MoCpN(CO)2 adsorbed on Mo(110) by rev-vdW-DF2 → shortest bond between an Mo atom of the adsorbate and an Mo atom of the surface 2.83 Å, closest C(ads)–Mo(surf) contact 2.19 Å, closest O(ads)–Mo(surf) contact 2.13 Å, closest N(ads)–Mo(surf) contact 1.98 Å, longest Mo-C bond length in the adsorbate 2.36 Å, largest C-C bond length inside the adsorbate 1.43 Å